DFT results

Calculations on Ti2AgCu (P4mm) (+1.5% biaxial strain in the (001) plane) with PET-OMat-S (machine-learned potential) yield an energy relative to the unstrained cell of 2.807 meV/atom and a mean in-plane stress, positive in tension of 1.954 GPa. Calculations on K2SeBr6 (Fm-3m) (+1% uniaxial strain along [110]) with r²SCAN yield an energy relative to the unstrained cell of 0.168 meV/atom and a uniaxial stress, positive in tension of 0.192 GPa. With CHGNet 0.3.0 (machine-learned potential), we obtain for ZnCdSi2O6 (R3, No. 146) (+3% uniaxial strain along [1-100]) an energy relative to the unstrained cell of 6.413 meV/atom and a uniaxial stress, positive in tension of 6.389 GPa. With GGA-PBE, we obtain for LuY3O6 (R3, No. 146) (+3.6% biaxial strain in the (0001) plane) (remark: doubtful) an energy relative to the unstrained cell of 33.28 meV/atom. With PET-OMat-S (machine-learned potential), we obtain for Fe4Co2PtNi (C2/m) (+2% biaxial strain in the (001) plane, other dimensions held) an energy relative to the unstrained cell of 11.07 meV/atom and a mean in-plane stress, positive in tension of 7.033 GPa. With SevenNet-0 (machine-learned potential), we obtain for FeAu2ScO4 (C2/m, No. 12) (+1% biaxial strain in the (001) plane) an energy relative to the unstrained cell of 1.484 meV/atom and a mean in-plane stress, positive in tension of 1.706 GPa. Calculations on W2Ta2HfC5 (Imm2, No. 44) (+2.4% uniaxial strain along [010]) with SevenNet-l3i5 (machine-learned potential) yield an energy relative to the unstrained cell of 8.996 meV/atom and a uniaxial stress, positive in tension of 10.29 GPa. With GGA-PBE, we obtain for MgCdW2O8 (P2) (+3.6% uniaxial strain along [001]) an energy relative to the unstrained cell of 8.157 meV/atom and a uniaxial stress, positive in tension of 6.158 GPa. With PET-OMat-S (machine-learned potential), we obtain for indium nitride (+1.6% biaxial strain in the (0001) plane) an energy relative to the unstrained cell of 5.611 meV/atom and a mean in-plane stress, positive in tension of 3.523 GPa. With GFN1-xTB (tight binding), we obtain for PbMo6Se4S4 (P-1, No. 2) (+1% biaxial strain in the (001) plane, other dimensions held) an energy relative to the unstrained cell of 2.182 meV/atom and a mean in-plane stress, positive in tension of 1.426 GPa. Calculations on Si3As3N (P63/m) (+3% biaxial strain in the (0001) plane, other dimensions held) with r²SCAN yield an energy relative to the unstrained cell of 20.37 meV/atom and a mean in-plane stress, positive in tension of 5.039 GPa. With MACE-MPA-0+D3(BJ) (machine-learned potential), we obtain for PtSnS4 (P2/m, No. 10) (-2.25% biaxial strain in the (001) plane) an energy relative to the unstrained cell of 6.433 meV/atom and a mean in-plane stress, positive in tension of -2.274 GPa. Calculations on NiAs-type TiAs (P63/mmc) (+1.6% biaxial strain in the (0001) plane, other dimensions held) with PET-MAD-S 1.6 (machine-learned potential) yield an energy relative to the unstrained cell of 6.635 meV/atom and a mean in-plane stress, positive in tension of 3.645 GPa. With PET-OMat-S (machine-learned potential), we obtain for Pb4SSe2Te (R3m, No. 160) (-0.5% biaxial strain in the (0001) plane) an energy relative to the unstrained cell of 0.244 meV/atom and a mean in-plane stress, positive in tension of -0.269 GPa. Calculations on Cu2AlGaO4 (P-3m1) (-3% biaxial strain in the (0001) plane, other dimensions held) with MACE-MPA-0 (machine-learned potential) yield an energy relative to the unstrained cell of 20.47 meV/atom and a mean in-plane stress, positive in tension of -11.02 GPa. Calculations on MgZnO2 (Pmn21) (-1% uniaxial strain along [010]) with MACE-MPA-0 (machine-learned potential) yield an energy relative to the unstrained cell of 0.467 meV/atom and a uniaxial stress, positive in tension of -1.220 GPa.